Computed values

Crystal; Symmetry; Method; CIE L*; CIE 1976 a* coordinate; CIE 1976 b* coordinate; C*ab
Ni₃Sn₂Zn₂; R3m, No. 160; DFT-r2SCAN; 73; 0.00; 5; 5